- rhombohedral Bi2Te3 (dibismuth tritelluride) (R-3m): DFT (r2SCAN) calculated minimum vertical band gap 0.469 eV [experiment: smallest direct gap 0.18 eV]